{"formula": "RbMnAuCl6", "sg": "C2", "xc": "r²SCAN+U+rVV10", "energy above hull (E_hull) [meV atom⁻¹]": 93, "mass per unit volume [g/cm³]": 3.44, "SOC-corrected formation energy [eV atom⁻¹]": -1.198}